Calculated properties

r²SCAN with HSE06 band edges run on Ge(001) contacted by Ta finished: electron barrier height = 0.537 eV, hole barrier height = 0.116 eV [measured: Ta on Ge: Schottky barrier for electrons = 0.552 eV (n-type, sputtered, no nitrogen)]
r²SCAN+rVV10 with HSE06 band edges run on film of WC(10-11) on Ge(110), lattice match 3 (remark: this method failed a lab check: a barrier's change between two metals on one substrate) finished: electron barrier height = 0.676 eV, hole barrier height = -0.00540 eV
r²SCAN+rVV10 with HSE06 band edges run on Ir(001) bonded to CaWO4(001) (scheelite type) finished: electron barrier height = 1.83 eV
r²SCAN+rVV10 with HSE06 band edges run on I41md NbAs(101) on P-6m2 GaSe(0001) (remark: this method failed a lab check: a barrier's change between two metals on one substrate) finished: electron barrier height = 0.448 eV, hole barrier height = 1.33 eV